First-principles data

## ordered La₂Ni₃PtSi₀.₅Ge₃.₅ (I-42m, #121)
r2SCAN results
density of electronic states g(E) within roughly 0.4 eV on either side of the Fermi level: 0.572 states/eV per atom
alloy formation enthalpy from the P-4m2 parent compounds La₂Ni₃PtGe₄ and La₂Ni₃PtSi₄: 2.745 meV/atom

## AlB2-type YB₂, Ga-on-B substitution (Ga_B), 1 in 16
LDA results
density of electronic states g(E) within roughly 0.4 eV on either side of the Fermi level: 0.351 states/eV per atom